Computed values

Sc₄TaC₄ [C2/m], dilute-limit O incorporation
functional: r²SCAN
change of volume by one atom of O on C's site: -4.0 Å³